L12 Ni3Pd (Pm-3m) | SevenNet-0 (machine-learned potential) | VRH shear modulus G: 55.36 GPa | Young's modulus E in the Hill approximation: 150.7 GPa | C11: 214.9 GPa | C12: 164.4 GPa | C44: 92.96 GPa | Voigt-Reuss-Hill Poisson ratio ν_VRH: 0.361
tetragonal Zr8RhNi3 (P422) | SevenNet-l3i5 (machine-learned potential) | VRH shear modulus G: 12.32 GPa | Young's modulus E in the Hill approximation: 35.74 GPa | maximum zone-centre vibrational frequency of the computational cell: 240.8 1/cm | mixing energy relative to RhZr2 and NiZr2 in the I4/mcm structure: 6.160 meV atom⁻¹ | Voigt-Reuss-Hill Poisson ratio ν_VRH: 0.451 | speed of sound (longitudinal, polycrystalline): 4.328 km s⁻¹
antiperovskite SnSr3O | GGA-PBEsol | VRH shear modulus G: 39.28 GPa | Young's modulus E in the Hill approximation: 92.98 GPa | C11: 97.44 GPa | C12: 24.77 GPa | C44: 41.37 GPa | Voigt-Reuss-Hill Poisson ratio ν_VRH: 0.184
rhombohedral AlGa3As2Sb2 (R3m) | MACE-MPA-0 (machine-learned potential) | VRH shear modulus G: 26.16 GPa | Young's modulus E in the Hill approximation: 67.27 GPa | C11: 91.91 GPa | C12: 33.74 GPa | C13: 28.41 GPa | C33: 106.9 GPa
monoclinic SnBePAs (Cc) | PET-OMat-S (machine-learned potential) | VRH shear modulus G: 43.84 GPa | Young's modulus E in the Hill approximation: 107.5 GPa | Voigt-Reuss-Hill Poisson ratio ν_VRH: 0.226 | speed of sound (longitudinal, polycrystalline): 5.228 km s⁻¹ | transverse sound velocity v_t of the polycrystalline aggregate: 3.109 km s⁻¹ | Debye temperature from elastic wave velocities: 369.2 K
trigonal SnSrSeO6 (P312) | GGA-PBEsol | VRH shear modulus G: 47.87 GPa | Young's modulus E in the Hill approximation: 124.1 GPa | C11: 226.5 GPa | C12: 109.9 GPa | C13: 51.99 GPa
Ti2NbAu (Fm-3m) | SevenNet-0 (machine-learned potential) | VRH shear modulus G: 3.64 GPa | Young's modulus E in the Hill approximation: 10.82 GPa | C11: 153.5 GPa | C12: 151.2 GPa | C44: 7.40 GPa | Voigt-Reuss-Hill Poisson ratio ν_VRH: 0.488
CaOCl (C2/m) | PBEsol+D3 | VRH shear modulus G: 16.95 GPa | Young's modulus E in the Hill approximation: 43.98 GPa | Voigt-Reuss-Hill Poisson ratio ν_VRH: 0.297
triclinic MgRbAsBr3Cl3 (P1) | GGA-PBEsol | VRH shear modulus G: 6.16 GPa | Young's modulus E in the Hill approximation: 16.32 GPa | maximum zone-centre vibrational frequency of the computational cell: 302.8 1/cm | mixing energy relative to RbMgAsCl6 and RbMgAsBr6 in the P312 structure: -0.080 meV atom⁻¹ | Voigt-Reuss-Hill Poisson ratio ν_VRH: 0.325 | speed of sound (longitudinal, polycrystalline): 2.771 km s⁻¹
monoclinic Ga3InP3Sb (Pm) | MACE-MPA-0 (machine-learned potential) | VRH shear modulus G: 30.61 GPa | Young's modulus E in the Hill approximation: 78.85 GPa | Voigt-Reuss-Hill Poisson ratio ν_VRH: 0.288 | Vickers hardness predicted by an empirical model: 4.622 GPa | speed of sound (longitudinal, polycrystalline): 4.748 km s⁻¹ | transverse sound velocity v_t of the polycrystalline aggregate: 2.591 km s⁻¹
hexagonal ScBe5 (P6/mmm) | PET-OMAD-S (machine-learned potential) | VRH shear modulus G: 97.07 GPa | Young's modulus E in the Hill approximation: 220.9 GPa | C11: 199.5 GPa | C12: 57.13 GPa | C13: 39.50 GPa | C33: 244.8 GPa
tetragonal NaBO2 (I-42d) | GGA-PBEsol | VRH shear modulus G: 93.56 GPa | Young's modulus E in the Hill approximation: 233.0 GPa | C11: 325.4 GPa | C12: 69.78 GPa | C13: 106.5 GPa
CuGaSe2 (P-4m2) | r²SCAN | VRH shear modulus G: 32.16 GPa | Young's modulus E in the Hill approximation: 83.75 GPa | C11: 123.5 GPa | C12: 31.80 GPa | C13: 56.65 GPa
PdPt7In4 (P-1) | SevenNet-0 (machine-learned potential) | VRH shear modulus G: 31.08 GPa | Young's modulus E in the Hill approximation: 87.83 GPa | maximum zone-centre vibrational frequency of the computational cell: 163.0 1/cm | mixing energy relative to Pd2In and Pt2In in the C2/m structure: -10.33 meV atom⁻¹ | Voigt-Reuss-Hill Poisson ratio ν_VRH: 0.413 | speed of sound (longitudinal, polycrystalline): 3.678 km s⁻¹
tetragonal Al2ZnSc3 (P4/mmm) | PET-MAD-S 1.6 (machine-learned potential) | VRH shear modulus G: 47.38 GPa | Young's modulus E in the Hill approximation: 117.0 GPa | C11: 106.1 GPa | C12: 54.56 GPa | C13: 60.52 GPa | C33: 97.69 GPa
orthorhombic GaNi4Sc (Cmmm) | MACE-MPA-0 (machine-learned potential) | VRH shear modulus G: 66.56 GPa | Young's modulus E in the Hill approximation: 173.5 GPa | Voigt-Reuss-Hill Poisson ratio ν_VRH: 0.303 | speed of sound (longitudinal, polycrystalline): 5.703 km s⁻¹ | transverse sound velocity v_t of the polycrystalline aggregate: 3.032 km s⁻¹ | Debye temperature from elastic wave velocities: 425.1 K
triclinic CdAgCuGeS3Se (P1) | PET-OMat-S (machine-learned potential) | VRH shear modulus G: 20.70 GPa | Young's modulus E in the Hill approximation: 55.51 GPa | maximum zone-centre vibrational frequency of the computational cell: 336.1 1/cm | mixing energy relative to Ag2CdGeS3Se and Cu2CdGeS3Se in the Cm structure: 1.875 meV atom⁻¹ | Voigt-Reuss-Hill Poisson ratio ν_VRH: 0.341 | speed of sound (longitudinal, polycrystalline): 4.199 km s⁻¹
trigonal Zn2HgCd3S6 (P3m1) | Stillinger-Weber (force field) | VRH shear modulus G: 36.23 GPa | Young's modulus E in the Hill approximation: 93.75 GPa | C11: 129.6 GPa | C12: 50.25 GPa | C13: 47.73 GPa | C33: 131.9 GPa
rhombohedral Zn2Mg3O5 (R-3m) | MACE-MPA-0 (machine-learned potential) | VRH shear modulus G: 81.27 GPa | Young's modulus E in the Hill approximation: 208.4 GPa | C11: 292.0 GPa | C12: 98.62 GPa | C13: 85.75 GPa | C33: 309.6 GPa
CdCoSnSe4 (I-4) | GGA-PBEsol (remark: not the ground state) | VRH shear modulus G: 15.96 GPa | Young's modulus E in the Hill approximation: 40.78 GPa | C11: 43.52 GPa | C12: 22.81 GPa | C13: 24.85 GPa | C33: 43.09 GPa
rhombohedral Al3LuO6 (R3) | MACE-MPA-0 (machine-learned potential) | VRH shear modulus G: 101.2 GPa | Young's modulus E in the Hill approximation: 258.2 GPa | C11: 368.8 GPa | C12: 161.2 GPa | C13: 97.53 GPa | C33: 303.0 GPa
orthorhombic In4NP2As (Pmm2) | GFN1-xTB (tight binding) | VRH shear modulus G: 15.20 GPa | Young's modulus E in the Hill approximation: 42.23 GPa | Voigt-Reuss-Hill Poisson ratio ν_VRH: 0.389 | Vickers hardness predicted by an empirical model: 2.295 GPa | speed of sound (longitudinal, polycrystalline): 4.000 km s⁻¹ | transverse sound velocity v_t of the polycrystalline aggregate: 1.702 km s⁻¹
orthorhombic NiPt2Ir (Pmmm) | r²SCAN (remark: doubtful) | VRH shear modulus G: 86.74 GPa | Young's modulus E in the Hill approximation: 234.6 GPa | Voigt-Reuss-Hill Poisson ratio ν_VRH: 0.352 | speed of sound (longitudinal, polycrystalline): 4.478 km s⁻¹ | transverse sound velocity v_t of the polycrystalline aggregate: 2.140 km s⁻¹ | Debye temperature from elastic wave velocities: 296.9 K
rhombohedral In4Cu2Ni (R-3m) | SevenNet-0 (machine-learned potential) | VRH shear modulus G: 16.56 GPa | Young's modulus E in the Hill approximation: 46.18 GPa | C11: 90.91 GPa | C12: 65.77 GPa | C13: 62.19 GPa | C33: 92.77 GPa